bare alpha-Al$_2$O$_3$ (0001), O atom (bonded to H and C, and to Al of the surface; donating an H bond to O) of intact adsorbed acetylacetone (enol), surface concentration Γ = 0.73 nm⁻² by r²SCAN on r²SCAN+rVV10 geometries (remark: at best metastable, as a reacted form is lower) → O Bader charge (ground state) -1.29 e, final-state partial charge on O from Bader analysis, including the charge of the core hole -0.81 e, change in adsorbate Bader electron population from the ground state to the core-hole state (overestimates electron transfer) 0.17
α-cristobalite SiO2(101) with 4.9 single silanols per nm², O atom (in C9H17HfN2O3; bonded to O and C; accepting an H bond from O) of the adsorbed product of the step O-Hf(C5H5)(NMe2)2* + O3 → O-Hf(C5H5)(NMe2)(NMeCH2-OOOH)* (earlier: HfCp(NMe2)3 binds at O-H and loses NMe2 as HNMe2), coverage 0.61 per nm² by r²SCAN on r²SCAN+rVV10 geometries (remark: the product may have lower forms; less sure, as electrons probably drifted into a level that the hole pulls down) → final-state partial charge on O from Bader analysis, including the charge of the core hole -0.32 e, change in adsorbate Bader electron population from the ground state to the core-hole state (overestimates electron transfer) 0.10
am-InGaZnO$_4$ with a surface OH concentration of 6.9 per nm², surface O atom (bonded to 2 Zn, and to B of the adsorbate; accepting an H bond from O; 1.2 Å below the adsorbate-free surface's top heavy atom) beside intact adsorbed BCl3, surface concentration Γ = 0.86 nm⁻² by r²SCAN on r²SCAN+rVV10 geometries (remark: one small patch, and a learned potential made the glass; the surface is metastable, as it has a lower form; a bond of the surface opens) → O Bader charge (ground state) -1.48 e, final-state partial charge on O from Bader analysis, including the charge of the core hole -0.89 e
hydroxylated m-HfO$_2$($\bar{1}$11) with 2.3 terminal OH, 2.3 bridging OH and 2.3 H$_2$O per nm², surface O atom (bonded to H and 3 Hf; donating an H bond to O; 1.5 Å below the adsorbate-free surface's top heavy atom) beside reacted acetic acid (split into C2H3O2 (on Hf) and H (on O)), surface concentration Γ = 0.76 nm⁻² by r²SCAN on r²SCAN+rVV10 geometries (remark: other products may be lower) → O Bader charge (ground state) -1.38 e, final-state partial charge on O from Bader analysis, including the charge of the core hole -0.86 e
ordered Hf$_{0.5}$Zr$_{0.5}$O$_2$ (Pc, no. 7), fluorine–vacancy defect pair (FO–VZr), polar orthorhombic phase, alternating Hf/Zr (001) layers, charge state -1, O site coordinated by 2 Hf (2.04–2.13 Å) and 1 Zr (2.17 Å) by r2SCAN → Bader partial charge q on one oxygen atom lying 2.1 Å from the defect center -0.63 e, Bader partial charge q on one oxygen atom lying 2.2 Å from the defect center -1.27 e, Bader charge on a single O atom at 2.4 Å from the defect centre, the lower of 2 distinct values there -1.25 e, O QTAIM charge (single atom, 2.4 Å from the defect centre, higher-valued of 2 site types there) -0.77 e, Bader partial charge q on one hafnium atom lying 2.6 Å from the defect center 2.66 e, Bader partial charge q on one oxygen atom lying 2.7 Å from the defect center -1.31 e